Simulation summary

compound  case  functional  remark  absolute vacuum-level difference between the two surfaces [eV]
isolated slab with 8 metal-atom layers built from bulk P21/c Hf$_{0.5}$Zr$_{0.5}$O$_{2}$ in the (011) orientation  alternating Hf/Zr layers, coverage of 3 NH$_{3}$ per 38 Å² surface cell on each side  LDA on r²SCAN+rVV10 geometries  not checked against measurements; sensitive to the arrangement of H  0.11